First-principles data

the MoGaO4 (110) surface (I41md, no. 109) (9.2 Å thin film) was studied in PBEsol, where its work function φ equals 5.22 eV.
the Sc2SiSe (11-20) surface (R-3m, no. 166) (11.3 Å thin film) was studied in PBEsol, where its work function φ equals 4.00 eV.
Within PBEsol, a (110) film of PdAuIn2 (about 12 Å thick, with Sb for the outermost In) is found to have a work function φ of 4.33 eV.
Within r2SCAN, the dititanium nitride (11-20) surface (P-31m, no. 162) (10.2 Å thin film) is found to have a work function φ of 3.28 eV.
Within r2SCAN, the SrMn2C2 (100) surface (I4/mmm, no. 139) (3.5 Å thin film) is found to have a work function φ of 4.13 eV.
Within r2SCAN, a (001)-oriented film of PdNi (roughly 9 Å in thickness, a {311} face of the cubic parent, outermost palladium substituted with platinum) is found to have a work function φ of 5.29 eV.
Within HSE06, a (110)-oriented film of Ba2Zn (thickness ≈ 12 Å) is found to have a work function φ of 2.45 eV.
Within rVV10, a two-dimensional crystal of TaBSe (R-3m, no. 166) (1 ML) (remark: doubtful) is found to have a work function φ of 4.81 eV.
Within PBEsol, the (110) surface of Y4ScCu5 (P4/mmm) (4.8 Å film) is found to have a work function φ of 3.23 eV.
The (010) surface of Zr8N2O (C2/m) (3.8 Å film) was studied in r2SCAN+rVV10, where its work function φ equals 3.24 eV.
Within WC, the TiAgAl2 (100) surface (I-4m2, no. 119) (3.9 Å thin film) is found to have a work function φ of 3.88 eV.
the MgY2S3 (001) surface (I4/mmm, no. 139) (8.2 Å thin film) was studied in PBEsol (remark: doubtful), where its work function φ equals 2.01 eV.
Within HSE12s, the Ti3MoRh (001) surface (Cmcm, no. 63) (4.4 Å thin film) is found to have a work function φ of 4.21 eV.
Within r2SCAN, the Nb2W3Mo4 (11-20) surface (P-3m1, no. 164) (8.9 Å thin film) is found to have a work function φ of 4.57 eV.
the Hf5MoN6 (10-10) surface (P-62m, no. 189) (13.8 Å thin film) was studied in PBEsol, where its work function φ equals 3.94 eV.
the Mg2ZrRh (100) surface (I4/mmm, no. 139) (10.7 Å thin film) was studied in LDA, where its work function φ equals 3.27 eV.